DFT results

Calculations on ZrGaAlSi (I4/mmm) with r²SCAN yield a density ρ of 5.38 g/cc, a cohesive energy (E_coh) of 4.61 eV/atom and a N(EF) of 0.256 per eV per atom.
With r²SCAN, we obtain for monoclinic K4ZrTiO6 (Cm, monoclinic) a density ρ of 3.21 g/cc and a cohesive energy (E_coh) of 5.23 eV/atom.
Calculations on trigonal InGaS3 (P-3m1, trigonal) with r2SCAN+rVV10 yield a density ρ of 4.17 g/cc, an energy above the convex hull of competing phases of 36 meV/atom and a cohesive energy (E_coh) of 3.75 eV/atom.
As measured, Pb3O4 (minium, P42/mbc) has a density of 9.1 g/cm³ (given as specific gravity). As measured, Pb3O4 (tetragonal, P42/mbc) has a cohesive energy of 3.3927 eV per atom (0 K). With r²SCAN, we obtain for orthorhombic Pb3O4 (Pbam, orthorhombic) a density ρ of 9.55 g/cc, an energy above the convex hull of competing phases of 35 meV/atom and a cohesive energy (E_coh) of 3.96 eV/atom.
Experiment gives TlBiTe2 (R-3m) a density of 8.06 g/cm³ (rhombohedral, experimental density). With r²SCAN, we obtain for rhombohedral TlBiTe2 (R-3m, rhombohedral) a density ρ of 7.78 g/cc, an energy above the convex hull of competing phases of -40 meV/atom and a cohesive energy (E_coh) of 2.58 eV/atom.
With r²SCAN, we obtain for rhombohedral Rb2(N3)Br (R-3m, rhombohedral) a density ρ of 2.72 g/cc, an energy above the convex hull of competing phases of 26 meV/atom and a cohesive energy (E_coh) of 3.62 eV/atom.
With r²SCAN, we obtain for Zr2CSe MAX phase a density ρ of 6.88 g/cc, an energy above the convex hull of competing phases of -112 meV/atom, a cohesive energy (E_coh) of 6.77 eV/atom and a N(EF) of 0.17 per eV per atom.
Calculations on tetragonal Th2AlGe2 (P4/mbm, tetragonal) with PBEsol yield a density ρ of 9.33 g/cc and a N(EF) of 0.65 per eV per atom.
Calculations on BaCdTe2 (Pnma) with r²SCAN yield a density ρ of 5.54 g/cc, an energy above the convex hull of competing phases of 48 meV/atom and a cohesive energy (E_coh) of 3.21 eV/atom.
Calculations on tetragonal Ba2CaCu2O6 (I4/mmm, tetragonal) with r²SCAN yield a density ρ of 5.87 g/cc, an energy above the convex hull of competing phases of 75 meV/atom, a cohesive energy (E_coh) of 4.77 eV/atom and a N(EF) of 0.17 per eV per atom.
When ZrO2 (Fm-3m) is measured, the density is 5.89 g/cm³ (cubic, single crystal). When ZrO2 (phase not stated) is measured, the cohesive energy is 7.573 eV per atom (heats of formation). With r2SCAN+rVV10, we obtain for c-ZrO2 a density ρ of 6.25 g/cc and a cohesive energy (E_coh) of 7.65 eV/atom.
With r2SCAN+rVV10, we obtain for Ra2H (P3m1) a density ρ of 5.56 g/cc, an energy above the convex hull of competing phases of 44 meV/atom, a cohesive energy (E_coh) of 2.13 eV/atom and a N(EF) of 0.42 per eV per atom.
Calculations on tetragonal NiSc2RuTe2 (I-42d, tetragonal) with r2SCAN+rVV10 yield a density ρ of 7.17 g/cc, an energy above the convex hull of competing phases of 83 meV/atom and a cohesive energy (E_coh) of 5.06 eV/atom.
Calculations on hexagonal BaAgP (P63/mmc, hexagonal) with r2SCAN+rVV10 yield a density ρ of 5.95 g/cc, an energy above the convex hull of competing phases of -62 meV/atom and a cohesive energy (E_coh) of 3.87 eV/atom.
With r²SCAN, we obtain for monoclinic CaIn7Sn (Cm, monoclinic) a density ρ of 6.61 g/cc, a cohesive energy (E_coh) of 2.62 eV/atom and a N(EF) of 0.41 per eV per atom.
With r²SCAN, we obtain for HfGe2 (Cmcm) a density ρ of 10.09 g/cc, an energy above the convex hull of competing phases of -20 meV/atom, a cohesive energy (E_coh) of 5.21 eV/atom and a N(EF) of 0.27 per eV per atom.